First-principles data

We ran DD-PBE0 on HSE06 geometries on substitutional palladium on the tin site (PdSn) in rutile SnO$_2$ (charge +1, spin 1/2, about C2v symmetry, nucleus: Sn with 6 O at 2.06 to 2.07 Å, 3.71 Å from the atom with the most spin, mean of 2 alike) (remark: the isotropic part lacks core polarization) and found that its isotropic ¹¹⁹Sn hyperfine coupling constant A$_{iso}$ is 3.59 MHz and its anisotropic part (A∥ − a)/2 of the ¹¹⁹Sn hyperfine interaction is -0.49 MHz.